compound  symmetry  case  theory  result
orthorhombic ZnSnN2  Pna21  wavelength: 589  HSE06 with independent particles, at long wavelengths  n(0) (HSE06, IPA) 2.38; HSE06 independent-particle birefringence in the long-wavelength limit 0.035
MoRu3  P-6m2  -  DFT-r2SCAN  formation energy from the elements 0.1 eV per atom
Mg4CdSe5  P3m1  (11-20) surface  r²SCAN+rVV10  VBM depth below vacuum 6.2 eV
Ba2Bi3  Immm  (0 1 1)-oriented surface  r²SCAN+rVV10  E_surf 0.5 J/m^2